Computed values

Formula & Space group & Functional & Remark & Net moment [μB/atom] \\
\hline
CsNdHgSe3 & No. 63 & r²SCAN+rVV10 & 4f moments left out & 0.0 \\